DFT results

zincite (zinc oxide), bismuth incorporated on the zinc sublattice (Bi_{Zn}), charge +2, spin 1/2, about C3v symmetry, nucleus: Zn with 4 O at 1.93 to 2.08 Å, 2.08 Å from the atom with the most spin, mean of 3 alike / DD-PBE0 on HSE06 geometries / ⁶⁷Zn quadrupolar coupling constant C_Q: 24.0 MHz / Voronoi spin population of the atom: 0.001 electrons